Q: What does HSE06 give for NbO20Ta3V4 (space group Pm)?
A: The calculated energy gap is 3.47 eV.

Task: estimate the r2SCANh result for Ag3AsS4 (silver tetrathioarsenate) (space group Pmn21).
Answer: calculated energy gap 1.55 eV

Q: What does HSE06 give for Al8B16Bi7CoO48 (space group C2)?
A: The calculated energy gap is 2.65 eV.

Task: estimate the r2SCANh result for Mg16NO48Sn15 (space group R3).
Answer: calculated energy gap 2.85 eV

Task: estimate the HSE06 result for Cs2S4Zn3 (space group Ibam).
Answer: calculated energy gap 3.99 eV

Task: estimate the HSE06 result for CsSH (cesium hydrogen sulfide) (space group I4/m).
Answer: calculated energy gap 4.56 eV

Measurements on CsGeS5Ta (triclinic) find a band gap of 1.99 eV.
Q: What does HSE06 give for CsGeS5Ta (space group P-1)?
A: The calculated energy gap is 1.85 eV.

Task: estimate the HSE06 result for BaMgO6SrW (space group F-43m).
Answer: calculated energy gap 4.41 eV

Task: estimate the HSE06 result for AgAl5S8 (space group F-43m).
Answer: calculated energy gap 2.39 eV

Task: estimate the r2SCAN+U result for Sr2MnMoO6 (space group P21/c).
Answer: calculated energy gap 1.34 eV

Q: What does DD-r2SCANH with spin-orbit coupling give for Ag2CdGeTeSe3 (space group P1)?
A: The calculated energy gap is 1.15 eV.

Q: What does HSE06 give for Al7Gd8MnO24 (space group P-1)?
A: The calculated energy gap is 3.15 eV.